Compound, Space group, System, Theory, Remark, Result
hydroxylated (-111) surface of monoclinic HfO2 with 2.3 terminal and 2.3 bridging OH groups per nm², -, "Cl atom (in ClSi; bonded to Si, and to Hf of the surface) of reacted SiCl2 (split into ClSi (on Hf and O) and Cl (on Hf)), coverage 0.76 per nm²", HSE06 ΔSCF on r2SCAN+rVV10 geometries, "its lab check passed, but had no case like this; other products may be lower", "Cl 2p3/2 core-level binding energy (CLBE, from the surface's pre-adsorption vacuum level, aligned to one measured peak) 204.26 eV"
substitutional defect Sn_Se in an unsupported 2H-MoSe2 sheet one monolayer thick, -, -, HSE06 hybrid DFT, the defect holds the carrier little better than the perfect sheet does; such values missed their lab check, E(-/2-) - E_VBM 2.14 eV; E_CBM - E(-/2-) -0.16 eV; CTL (-1/-2) w.r.t. vacuum -3.58 eV
reaction Al(acac)(CH3)* → Al(CH3)* + acac* on Al-terminated θ-CuAl2(001), -, acac: acetylacetonate, RPBE//rev-vdW-DF2, the surface itself rearranges, energy barrier for the surface reaction from the adsorbed initial state 1.35 eV
Cl-covered Mo(110) (3.6 Cl atoms per nm² on the terrace), -, "etch step *MoCl3 + *Cl → MoCl4(g) (the Mo is an adatom, and takes Cl from the terrace), 1.12 nm² cell", rev-vdW-DF2//r2SCAN+rVV10, not checked against measurements; the open-shell product is less sure, "energy change of reaction through to fully separated products 5.60 eV; product desorption energy, starting from its lowest-energy adsorption mode found 5.72 eV"
the gas-phase dissociative electron attachment e⁻ + GeMe2I → GeMe2⁻ + I, -, -, PBE0-D3(BJ)//ωB97X-D3(BJ), not checked against measurements, thermochemical threshold at 0 K 1.51 eV
gas-phase ligand exchange Rh(hfac)(CO)2 + Al(CH3)3 → Rh(CH3)(CO)2 + Al(hfac)(CH3)2, -, hfac: hexafluoroacetylacetonate, PBE0-D3(BJ)//ωB97X-D3(BJ), not checked against measurements, enthalpy of reaction at 298 K -36.3 kJ mol⁻¹
pristine α-Al2O3(0001), -, "reacted AlMe2(OiPr) (split into C4H10AlO (on Al and O) and CH3 (on Al)), coverage 0.73 per nm²", r2SCAN on r2SCAN+rVV10 geometries, other products may be lower, ΔVL on adsorption with respect to the adsorbate-free substrate -0.51 eV
gas-phase dissociative electron attachment e⁻ + ZrCl3(OMe) → ZrCl2(OMe)⁻ + Cl, -, -, ωB97M-V//ωB97X-D3(BJ), not checked against measurements, thermochemical threshold at 0 K 4.03 eV
the reaction CH3CH2CH2CH3* → CH3CH2CH2CH2* + H* on Si-terminated hexagonal MoSi2(10-11), -, -, optB88-vdW//rev-vdW-DF2, the same calculation in rev-vdW-DF2 missed its lab check, energy barrier for the surface reaction from the adsorbed initial state 1.62 eV; transition-state energy relative to the gas-phase reactant 1.12 eV
"dried amorphous SiO2 substrate with exposed, strained silicon sites and 1.4 × 10¹⁴ free OH groups per cm²", -, "O atom (bonded to H and O, and to Si of the surface; donating an H bond to O) of intact adsorbed H2O2, coverage 0.69 per nm²", HSE06 ΔSCF on r2SCAN+rVV10 geometries, "not checked against measurements; one small patch, and a learned potential made the glass; the surface is metastable, as it has a lower form; less sure, as electrons probably drifted into a level that the hole pulls down", O 1s CLS vs. gaseous H2O2 (O site bonded to H and O) 0.84 eV
GaAl7N8, Cm, "interstitial Si, an ordered alloy", G₀W₀@r2SCAN + r2SCAN relaxation energies, a lower state may be missing; an unsure finite-size correction; the host's gap may be too narrow; not converged with the cell's size; not checked against measurements, E(4+/2+) - E_VBM 2.40 eV; E(2+/0) - E_VBM 3.69 eV
cobalt disilicide (CoSi2), Fm-3m, Fe_Si center, DFT (PBEsol), -, "m_loc(Fe defect), sign relative to the total moment of the cell 1.76 Bohr magnetons"
single gas-phase pair of neutral H and V atoms, -, "lowest electronic state found, head-on collision, by centre-of-mass energy", scalar-relativistic PBE0, not checked against measurements, minimum approach distance at an energy of 1000 eV 0.1444 Å; minimum approach distance at an energy of 3000 eV 0.0697 Å
elementary step TiBr* + H* ⟶ Ti* + HBr* on N/Ti-terminated TiN(100), -, -, harmonic transition-state theory on RPBE//rev-vdW-DF2, "freeing the products takes more than this barrier; no saddle, and the path may rise further; a reactant or product has no intact minimum", log10 of the forward reaction rate per site in s⁻¹ at unit coverages and 200 °C -10.8; log10 of the forward reaction rate per site in s⁻¹ at unit coverages and 300 °C -6.7; log10 of the forward reaction rate per site in s⁻¹ at unit coverages and 400 °C -3.9
single nickel solute atom on a substitutional site 2.3 Å below the (111) surface of palladium, -, -, BEEF-vdW on rescaled rev-vdW-DF2 geometries, "the same calculation in rev-vdW-DF2 missed its lab check on pure metals; magnetic, but relaxed without spin; reference state: magnetic, but relaxed without spin", energy of segregation from the corresponding site 4.5 Å deep to this site (negative if favorable) -0.03 eV
amorphous In-Ga-Zn oxide (In:Ga:Zn = 1:1:2), -, "In atom (neighbours O at 2.10, 2.16, 2.18, 2.19, 2.20 and 2.34 Å; nearest metal Zn at 3.11 Å; 3.91 Å from the defect) at interstitial H (charge 0; as H on metal; nearest metals Zn at 1.7 Å, In at 1.8 Å, Zn at 2.7 Å, Ga at 3.3 Å and In at 3.4 Å)", HSE06 on r2SCAN geometries, a learned potential made the glass; the structure isn't a minimum in HSE06; this form is never the stable one in HSE06, integrated s spin density within the atom's PAW sphere -0.006 electrons; α minus β p-electron population in the atom's PAW sphere -0.005 electrons; nd↑ − nd↓ in the atom's PAW sphere 0.003 electrons
adsorbed Sn adatom on a free-standing single puckered layer of SnSe, -, -, dielectric-dependent range-separated hybrid r2SCAN, such values missed their lab check, acceptor ionization energy (0/-) 1.60 eV; E_CBM - E(0/-) 0.59 eV; CTL (0/-1) w.r.t. vacuum -3.48 eV
amorphous Ga2O3, -, "Ga atom (bonded to 5 O at 1.88 to 2.02 Å), defect-free, quenched sample 4", LAK on r2SCAN geometries, such values missed their lab check; a learned potential made the glass, ⁷¹Ga quadrupolar coupling constant C_Q -11.2 MHz
step SiH4* + I* → SiH3* + HI* on TaSi2(10-12) with Si termination, -, -, rev-vdW-DF2, "the barrier may be far too high, as the path may not begin at the reactant's lowest pose", "Si-H bond length in the transition state (breaking bond) 2.07 Å; H-I separation at the saddle point for the nascent bond 1.93 Å; ν_imag of the transition state (magnitude, slab frozen) 681 cm-1; q_ads(TS), net Bader charge -0.66 e; zero-point vibrational energy correction to the forward reaction barrier -0.13 eV"
diamond cubic silicon, -, "In_Si–V_Si complex, net spin 2 μB at charge -1 and 1 μB at charge -2", HISS, it has rearranged away from the named sites; the spin is unsure; such values missed their lab check, "Franck–Condon energy EFC in final charge state -1, from the ground-state geometry of initial charge state -2 0.05 eV; Huang–Rhys S of the final charge state -1 after a vertical transition at the geometry of charge state -2 5.3; 1D effective phonon energy ħΩ, charge -1, -1/-2 CCD 9 meV; Franck–Condon energy EFC in final charge state -2, from the ground-state geometry of initial charge state -1 0.08 eV; Huang–Rhys S of the final charge state -2 after a vertical transition at the geometry of charge state -1 6.5; 1D effective phonon energy ħΩ, charge -2, -1/-2 CCD 12 meV"
Ir(111) clean surface, -, "reaction TiCl3* → TiCl2* + Cl* (further dissociation; following TiCl4 → TiCl3* + Cl*; the grafted Ti is bonded to three Ir of the surface), 1.02 nm² cell", transition-state theory on RPBE//r2SCAN+rVV10, not checked against measurements, log10(k/s⁻¹) at 100 °C 6.4; log10(k/s⁻¹) at 200 °C 7.7; log10(k/s⁻¹) at 300 °C 8.5; log10(k/s⁻¹) at 400 °C 9.1
amorphous SiO2 with one OH group per six Si atoms (Si36O75H6 model), -, "one Ne atom, at one cell's bottleneck, in a ring of 7 Si and 7 O atoms, centred 2.1 Å from the nearest atom of the undisturbed glass, closest contact Ne to O 2.34 Å", PBE0-D3(BJ) on r2SCAN+rVV10 geometries, not checked against measurements; the glass is a bond-switching model, "percolation barrier for permeation through the glass, measured from the free gas 0.55 eV; percolation barrier for diffusion through the glass, measured from the deepest site 0.64 eV"
borophosphosilicate glass with three B and two P to 14 Si (modelled as Si28B6P4O75), -, "one Ar atom, at one cell's bottleneck, in a ring of 5 Si, 1 B, 1 P and 7 O atoms, centred 2.04 Å from the nearest atom of the undisturbed glass, closest contact Ar to O 2.60 Å, at the transition state", r2SCAN+rVV10, the glass is a bond-switching model, Bader charge on Ar 0.00 e; max. glass-atom displacement 0.58 Å; host strain energy 0.44 eV
diamond-cubic Ge, Fd-3m, "interstitial Ge, at the measured lattice, charge +1, spin 1/2, about Cs symmetry, nucleus: Ge with 4 Ge at 2.41 to 2.45 Å, 2.41 Å from the atom with the most spin", DD-PBE0 on HSE06 geometries, this charge is never the stable one, spin-up minus spin-down electron count in the atom's Voronoi cell 0.051 electrons